Relaxed structures from a DFT study of an ordered monolayer of the carboxylic acid C7HF5O2 (R-COOH → RCOO* + ½ H2, R = pentafluorophenyl) on bare Ru(0001)

They can include metastable forms, forms that only their symmetry keeps from distorting, and reference structures, such as a clean host or a free molecule. Many lattices were held, and may come from another functional. Learned potentials proposed many of the starting structures, and made any amorphous part.

A slab (14 C, 10 F, 4 O and 32 Ru atoms), relaxed in rev-vdW-DF2 with the first 16 atoms held:
60
Lattice="-10.788 0 0 0 -4.6713 0 0 0 30" pbc="T T F"
Ru -8.091 -3.114 1
Ru -5.394 -3.114 1
Ru -2.697 -3.114 1
Ru 0 -3.114 1
Ru -9.44 -0.779 1
Ru -6.742 -0.779 1
Ru -4.045 -0.779 1
Ru -1.348 -0.779 1
Ru -9.44 -3.893 3.126
Ru -6.742 -3.893 3.126
Ru -4.045 -3.893 3.126
Ru -1.348 -3.893 3.126
Ru -8.091 -1.557 3.126
Ru -5.394 -1.557 3.126
Ru -2.697 -1.557 3.126
Ru 0 -1.557 3.126
Ru -8.09 -3.129 5.272
Ru -5.395 -3.122 5.268
Ru -2.696 -3.129 5.269
Ru 0 -3.121 5.263
Ru -9.439 -0.787 5.262
Ru -6.743 -0.794 5.269
Ru -4.044 -0.786 5.268
Ru -1.349 -0.793 5.272
Ru -9.469 -3.916 7.304
Ru -4.08 -3.892 7.307
Ru -10.757 -1.58 7.304
Ru -5.358 -1.555 7.308
Ru -6.74 -3.9 7.361
Ru -1.342 -3.925 7.359
Ru -8.097 -1.589 7.359
Ru -2.699 -1.564 7.362
O -1.434 -4.105 9.44
O -6.86 -3.728 9.441
O -7.992 -1.764 9.44
O -2.576 -1.393 9.443
C -7.423 -2.743 10.031
C -2.007 -0.411 10.032
C -7.418 -2.74 11.518
C -2.011 -0.406 11.519
F -5.691 -4.416 11.663
F -0.278 -3.408 11.664
F -3.744 -2.075 11.667
F -9.143 -1.063 11.665
C -1.158 -4.237 12.262
C -6.565 -3.58 12.261
C -8.272 -1.902 12.262
C -2.872 -1.237 12.263
C -1.163 -4.224 13.654
C -6.565 -3.588 13.653
C -8.278 -1.901 13.654
C -2.884 -1.231 13.655
F -5.734 -4.414 14.324
F -0.331 -3.398 14.325
F -3.722 -2.049 14.328
F -9.11 -1.075 14.325
C -7.423 -2.747 14.358
C -2.028 -0.386 14.359
F -7.427 -2.751 15.697
F -2.038 -0.375 15.698

A slab (14 C, 10 F, 4 O and 32 Ru atoms), relaxed in rev-vdW-DF2 with the first 16 atoms held:
60
Lattice="0 9.3427 0 -5.394 0 0 0 0 30" pbc="T T F"
Ru -2.697 1.557 1
Ru 0 1.557 1
Ru -4.045 3.893 1
Ru -1.349 3.893 1
Ru -2.697 6.228 1
Ru 0 6.228 1
Ru -4.045 8.564 1
Ru -1.349 8.564 1
Ru -4.045 0.779 3.126
Ru -1.349 0.779 3.126
Ru -2.697 3.114 3.126
Ru 0 3.114 3.126
Ru -4.045 5.45 3.126
Ru -1.349 5.45 3.126
Ru -2.697 7.786 3.126
Ru 0 7.786 3.126
Ru -1.348 8.566 5.246
Ru -5.392 1.552 5.279
Ru -2.697 1.556 5.273
Ru -4.047 3.887 5.257
Ru -1.35 3.891 5.28
Ru -2.695 6.229 5.265
Ru -0.005 6.225 5.265
Ru -4.047 8.565 5.262
Ru -2.722 3.14 7.308
Ru -4.013 5.478 7.3
Ru -5.378 7.766 7.312
Ru -2.707 7.751 7.299
Ru -4.029 0.76 7.357
Ru -1.364 0.76 7.357
Ru -0.002 3.129 7.357
Ru -1.346 5.45 7.368
O -3.845 0.624 9.431
O -1.571 0.634 9.437
O -0.034 3.364 9.443
O -1.114 5.364 9.448
C -2.709 0.527 10.009
C -0.488 4.408 10.024
F -4.686 8.22 11.335
F -3.635 3.241 11.413
C -2.718 0.248 11.471
C -0.262 4.535 11.488
F -0.734 1.535 11.828
F -2.22 5.895 11.804
C -4.568 3.914 12.122
C -3.72 8.811 12.071
C -1.726 0.763 12.318
C -1.136 5.265 12.312
C -3.737 8.576 13.443
C -4.382 3.979 13.498
C -1.741 0.552 13.692
C -0.961 5.34 13.689
F -4.704 7.805 13.988
F -3.325 3.359 14.07
C -5.278 4.692 14.29
C -2.751 9.124 14.263
F -1.835 6.039 14.445
F -0.788 1.106 14.473
F -5.097 4.765 15.616
F -2.772 8.904 15.584

A slab (14 C, 10 F, 4 O and 32 Ru atoms), relaxed in rev-vdW-DF2 with the first 16 atoms held:
60
Lattice="-2.697 9.3427 0 -5.394 0 0 0 0 30" pbc="T T F"
Ru -5.394 1.557 1
Ru -2.697 1.557 1
Ru -4.045 3.893 1
Ru -1.349 3.893 1
Ru -5.394 6.228 1
Ru -2.697 6.228 1
Ru -6.742 8.564 1
Ru -4.045 8.564 1
Ru -4.045 0.779 3.126
Ru -1.349 0.779 3.126
Ru -5.394 3.114 3.126
Ru -2.697 3.114 3.126
Ru -6.742 5.45 3.126
Ru -4.045 5.45 3.126
Ru -5.394 7.786 3.126
Ru -2.697 7.786 3.126
Ru -2.7 1.548 5.275
Ru -5.399 1.555 5.273
Ru -4.046 3.887 5.267
Ru -1.349 3.898 5.262
Ru -5.396 6.227 5.278
Ru -2.7 6.231 5.275
Ru -6.744 8.567 5.281
Ru -4.046 8.561 5.28
Ru -4.049 0.792 7.349
Ru -5.412 3.127 7.308
Ru -2.68 3.148 7.295
Ru -6.771 5.435 7.311
Ru -2.676 7.782 7.315
Ru -1.363 0.803 7.364
Ru -4.054 5.436 7.365
Ru -5.396 7.742 7.372
O -3.868 0.959 9.409
O -1.594 0.999 9.439
O -4.202 5.532 9.449
O -5.278 7.531 9.474
C -2.739 1.066 9.999
C -4.737 6.525 10.049
F -4.768 2.675 11.273
C -2.784 1.335 11.461
C -4.714 6.496 11.535
F -2.704 5.178 11.61
F -6.729 7.78 11.705
F -0.791 0.075 11.87
C -3.818 2.094 12.034
C -3.701 5.831 12.246
C -1.81 0.828 12.333
C -5.692 7.153 12.298
C -3.886 2.316 13.406
C -3.651 5.842 13.636
C -1.874 1.03 13.709
C -5.654 7.174 13.689
F -4.888 3.063 13.924
C -2.917 1.78 14.252
F -2.657 5.195 14.283
C -4.626 6.519 14.366
F -6.611 7.824 14.385
F -0.941 0.486 14.519
F -2.985 1.986 15.574
F -4.581 6.534 15.705

A slab (14 C, 10 F, 4 O and 40 Ru atoms), relaxed in rev-vdW-DF2 with the first 20 atoms held:
68
Lattice="1.3485 11.6784 0 -5.394 0 0 0 0 30" pbc="T T F"
Ru -2.697 1.557 1
Ru 0 1.557 1
Ru -4.045 3.893 1
Ru -1.348 3.893 1
Ru -2.697 6.228 1
Ru 0 6.228 1
Ru -4.045 8.564 1
Ru -1.349 8.564 1
Ru -2.697 10.9 1
Ru 0 10.9 1
Ru -4.045 0.779 3.126
Ru -1.349 0.779 3.126
Ru -2.697 3.114 3.126
Ru 0 3.114 3.126
Ru -4.045 5.45 3.126
Ru -1.349 5.45 3.126
Ru -2.697 7.786 3.126
Ru 0 7.786 3.126
Ru -4.045 10.121 3.126
Ru -1.349 10.121 3.126
Ru -2.696 1.559 5.267
Ru -0.003 1.555 5.265
Ru -4.046 3.895 5.251
Ru -1.346 3.888 5.259
Ru -2.698 6.221 5.272
Ru 0.002 6.225 5.266
Ru -4.043 8.566 5.273
Ru -1.35 8.563 5.274
Ru -2.696 10.892 5.27
Ru -0.001 10.897 5.263
Ru -4.049 0.835 7.306
Ru -1.349 0.813 7.315
Ru -2.703 3.095 7.325
Ru 0.011 3.102 7.327
Ru -4.077 5.426 7.31
Ru 0.021 7.78 7.309
Ru -4.044 10.135 7.347
Ru -1.352 5.432 7.359
Ru -2.697 7.741 7.362
Ru -1.358 10.145 7.36
O -1.53 5.521 9.441
O -3.866 10.267 9.405
O -1.592 10.336 9.435
O -2.585 7.531 9.458
C -2.066 6.516 10.037
C -2.739 10.384 9.995
F -0.721 0.317 11.255
C -2.082 6.481 11.522
C -2.791 10.648 11.459
F -0.073 5.17 11.644
F -4.097 7.77 11.639
F -0.813 9.372 11.879
C -3.821 11.417 12.024
C -1.09 5.81 12.257
C -3.078 7.14 12.259
C -1.828 10.133 12.337
C -3.894 11.648 13.395
C -1.077 5.818 13.649
C -3.078 7.157 13.65
C -1.9 10.336 13.712
F -0.845 0.725 13.905
C -2.937 11.099 14.246
F -0.093 5.185 14.321
F -4.051 7.809 14.322
C -2.071 6.497 14.352
F -0.978 9.783 14.529
F -3.011 11.306 15.569
F -2.059 6.515 15.692

A slab (14 C, 10 F, 4 O and 40 Ru atoms), relaxed in rev-vdW-DF2 with the first 20 atoms held:
68
Lattice="-13.485 0 0 0 -4.6713 0 0 0 30" pbc="T T F"
Ru -10.788 -3.114 1
Ru -8.091 -3.114 1
Ru -5.394 -3.114 1
Ru -2.697 -3.114 1
Ru 0 -3.114 1
Ru -12.137 -0.779 1
Ru -9.44 -0.779 1
Ru -6.742 -0.779 1
Ru -4.045 -0.779 1
Ru -1.349 -0.779 1
Ru -12.137 -3.893 3.126
Ru -9.44 -3.893 3.126
Ru -6.742 -3.893 3.126
Ru -4.045 -3.893 3.126
Ru -1.349 -3.893 3.126
Ru -10.788 -1.557 3.126
Ru -8.091 -1.557 3.126
Ru -5.394 -1.557 3.126
Ru -2.697 -1.557 3.126
Ru 0 -1.557 3.126
Ru -10.785 -3.12 5.267
Ru -8.093 -3.119 5.272
Ru -5.394 -3.119 5.273
Ru -2.697 -3.118 5.278
Ru -0.001 -3.117 5.267
Ru -12.139 -0.785 5.267
Ru -9.44 -0.774 5.263
Ru -6.744 -0.783 5.274
Ru -4.042 -0.777 5.271
Ru -1.349 -0.787 5.269
Ru -12.118 -3.891 7.332
Ru -9.498 -3.9 7.32
Ru -4.078 -3.905 7.316
Ru -13.424 -1.558 7.318
Ru -10.806 -1.56 7.33
Ru -5.358 -1.554 7.311
Ru -6.741 -3.883 7.384
Ru -1.338 -3.902 7.352
Ru -8.104 -1.572 7.351
Ru -2.696 -1.587 7.384
O -1.439 -3.793 9.413
O -8.012 -1.687 9.41
O -6.878 -3.649 9.478
O -2.569 -1.829 9.479
C -2.007 -2.832 10.036
C -7.422 -2.635 10.033
C -2.01 -2.923 11.52
C -7.375 -2.516 11.514
F -0.234 -4.551 11.576
F -9.145 -0.881 11.591
F -5.581 -4.097 11.715
F -3.803 -1.344 11.742
C -1.142 -3.788 12.216
C -8.217 -1.63 12.217
C -6.463 -3.255 12.288
C -2.898 -2.167 12.306
C -1.164 -3.893 13.605
C -8.147 -1.49 13.601
C -6.397 -3.136 13.674
C -2.916 -2.249 13.696
F -8.964 -0.626 14.237
F -0.323 -0.069 14.234
C -7.235 -2.245 14.337
F -5.515 -3.879 14.376
C -2.05 -3.119 14.352
F -3.777 -1.493 14.408
F -2.07 -3.214 15.689
F -7.169 -2.115 15.669

A slab (14 C, 10 F, 4 O and 40 Ru atoms), relaxed in rev-vdW-DF2 with the first 20 atoms held:
68
Lattice="-8.091 -4.6713 0 1.3485 -7.007 0 0 0 30" pbc="T T F"
Ru -6.742 -10.121 1
Ru -5.394 -7.786 1
Ru -2.697 -7.786 1
Ru -6.743 -5.45 1
Ru -4.045 -5.45 1
Ru -1.348 -5.45 1
Ru -5.394 -3.114 1
Ru -2.697 -3.114 1
Ru 0 -3.114 1
Ru -1.349 -0.779 1
Ru -6.743 -8.564 3.126
Ru -4.046 -8.564 3.126
Ru -5.394 -6.228 3.126
Ru -2.697 -6.228 3.126
Ru 0 -6.228 3.126
Ru -6.743 -3.893 3.126
Ru -4.046 -3.893 3.126
Ru -1.349 -3.893 3.126
Ru -2.697 -1.557 3.126
Ru 0 -1.557 3.126
Ru -6.741 -10.126 5.275
Ru -5.396 -7.788 5.263
Ru -2.696 -7.786 5.279
Ru -4.047 -5.456 5.266
Ru -1.358 -5.459 5.273
Ru -6.742 -5.45 5.277
Ru -5.389 -3.123 5.27
Ru -2.698 -3.116 5.275
Ru -0.002 -3.122 5.278
Ru -1.343 -0.781 5.275
Ru -4.035 -8.552 7.332
Ru -1.396 -8.556 7.318
Ru -6.695 -8.547 7.303
Ru -5.366 -6.248 7.33
Ru -2.729 -6.246 7.335
Ru -4.047 -3.885 7.327
Ru 0.001 -6.231 7.362
Ru -6.733 -3.888 7.369
Ru -1.371 -3.898 7.353
Ru 0.006 -1.605 7.363
O -5.583 -10.863 9.44
O 0.238 -6.121 9.431
O -1.325 -3.738 9.435
O -0.055 -1.854 9.464
C -6.72 -10.84 10.021
C -0.673 -2.819 10.029
C -6.728 -10.849 11.508
F -6.353 -7.135 11.526
C -0.612 -2.901 11.515
F -0.88 -7.043 11.617
F -4.498 -9.974 11.66
F -2.946 -3.362 11.674
C -7.497 -7.378 12.202
C 0.237 -6.609 12.235
C -5.602 -10.451 12.257
C -1.754 -3.2 12.272
C -7.425 -7.48 13.589
C 0.236 -6.657 13.627
C -5.59 -10.496 13.65
C -1.703 -3.29 13.662
F -6.249 -7.317 14.229
C -6.719 -10.941 14.338
F -4.505 -10.098 14.335
F -0.852 -7.098 14.293
C -0.487 -3.099 14.32
F -2.815 -3.545 14.372
F -6.716 -10.992 15.679
F -0.424 -3.194 15.658

A slab (7 C, 5 F, 2 O and 24 Ru atoms), relaxed in rev-vdW-DF2 with the first 12 atoms held:
38
Lattice="-8.091 0 0 0 -4.6713 0 0 0 30" pbc="T T F"
Ru -5.394 -3.114 1
Ru -2.697 -3.114 1
Ru 0 -3.114 1
Ru -6.742 -0.779 1
Ru -4.045 -0.779 1
Ru -1.349 -0.779 1
Ru -6.742 -3.893 3.126
Ru -4.045 -3.893 3.126
Ru -1.349 -3.893 3.126
Ru -5.394 -1.557 3.126
Ru -2.697 -1.557 3.126
Ru 0 -1.557 3.126
Ru -5.392 -3.12 5.266
Ru -2.698 -3.115 5.272
Ru -0.003 -3.116 5.268
Ru -6.745 -0.785 5.266
Ru -4.045 -0.774 5.263
Ru -1.35 -0.781 5.268
Ru -6.727 -3.887 7.332
Ru -4.098 -3.9 7.32
Ru -5.41 -1.558 7.329
Ru -8.037 -1.547 7.319
Ru -1.343 -3.887 7.367
Ru -2.705 -1.574 7.367
O -1.463 -3.72 9.44
O -2.594 -1.755 9.438
C -2.022 -2.733 10.031
C -2.008 -2.722 11.517
F -0.305 -4.42 11.659
F -3.71 -1.023 11.664
C -1.158 -3.566 12.259
C -2.843 -1.865 12.261
C -1.141 -3.557 13.651
C -2.831 -1.846 13.653
F -0.319 -4.389 14.325
F -3.64 -1.004 14.327
C -1.977 -2.695 14.355
F -1.964 -2.681 15.695

A slab (7 C, 5 F, 2 O and 24 Ru atoms), relaxed in rev-vdW-DF2 with the first 12 atoms held:
38
Lattice="-1.3485 7.007 0 -5.394 0 0 0 0 30" pbc="T T F"
Ru -5.394 1.557 1
Ru -2.697 1.557 1
Ru -4.045 3.893 1
Ru -1.349 3.893 1
Ru -5.394 6.228 1
Ru -2.697 6.228 1
Ru -4.045 0.779 3.126
Ru -1.349 0.779 3.126
Ru -5.394 3.114 3.126
Ru -2.697 3.114 3.126
Ru -4.045 5.45 3.126
Ru -1.349 5.45 3.126
Ru -5.396 1.56 5.257
Ru -2.694 1.557 5.257
Ru -4.044 3.887 5.269
Ru -1.348 3.889 5.264
Ru -5.394 6.227 5.269
Ru -2.693 6.229 5.272
Ru -4.048 0.731 7.316
Ru -1.348 0.751 7.326
Ru -4.042 5.494 7.309
Ru -1.35 5.477 7.315
Ru -5.383 3.114 7.358
Ru -2.709 3.115 7.359
O -2.909 3.128 9.435
O -5.183 3.165 9.434
C -4.046 3.167 10.016
C -4.046 3.24 11.502
F -2.122 4.667 11.533
F -0.576 1.825 11.678
C -3.078 3.983 12.195
C -5.027 2.589 12.266
C -3.088 4.082 13.583
C -5.043 2.671 13.656
F -2.152 4.816 14.219
C -4.072 3.422 14.317
F -0.597 2.024 14.365
F -4.087 3.512 15.656

A slab (7 C, 5 F, 2 O and 24 Ru atoms), relaxed in rev-vdW-DF2 with the first 12 atoms held:
38
Lattice="-1.3485 7.007 0 -5.394 0 0 0 0 30" pbc="T T F"
Ru -5.394 1.557 1
Ru -2.697 1.557 1
Ru -4.045 3.893 1
Ru -1.349 3.893 1
Ru -5.394 6.228 1
Ru -2.697 6.228 1
Ru -4.045 0.779 3.126
Ru -1.349 0.779 3.126
Ru -5.394 3.114 3.126
Ru -2.697 3.114 3.126
Ru -4.045 5.45 3.126
Ru -1.349 5.45 3.126
Ru -5.396 1.549 5.268
Ru -2.693 1.558 5.272
Ru -4.045 3.89 5.264
Ru -1.345 3.887 5.255
Ru -5.392 6.223 5.261
Ru -2.695 6.226 5.275
Ru -4.025 0.809 7.31
Ru -5.372 3.112 7.319
Ru -2.713 3.115 7.318
Ru -4.067 5.422 7.313
Ru -1.347 0.772 7.375
Ru -1.353 5.444 7.375
O -1.204 0.607 9.459
O -1.511 5.596 9.46
C -2.032 6.605 10.046
C -2.037 6.603 11.532
F -2.682 0.93 11.649
F -5.439 5.269 11.661
C -1.676 0.276 12.266
C -6.454 5.914 12.272
C -1.694 0.269 13.657
C -6.458 5.902 13.664
F -2.672 0.914 14.326
F -5.492 5.245 14.339
C -2.058 6.585 14.362
F -2.068 6.577 15.703

A slab (24 Ru atoms), relaxed in rev-vdW-DF2 with the first 12 atoms held:
24
Lattice="-8.091 0 0 0 -4.6713 0 0 0 30" pbc="T T F"
Ru -5.394 -3.114 1
Ru -2.697 -3.114 1
Ru 0 -3.114 1
Ru -6.742 -0.779 1
Ru -4.045 -0.779 1
Ru -1.349 -0.779 1
Ru -6.742 -3.893 3.126
Ru -4.045 -3.893 3.126
Ru -1.349 -3.893 3.126
Ru -5.394 -1.557 3.126
Ru -2.697 -1.557 3.126
Ru 0 -1.557 3.126
Ru -5.394 -3.117 5.264
Ru -2.697 -3.116 5.265
Ru 0.001 -3.117 5.264
Ru -6.742 -0.782 5.264
Ru -4.045 -0.781 5.265
Ru -1.348 -0.781 5.264
Ru -6.743 -3.896 7.342
Ru -4.046 -3.896 7.341
Ru -1.348 -3.896 7.341
Ru -8.09 -1.561 7.342
Ru -5.394 -1.561 7.342
Ru -2.697 -1.561 7.341
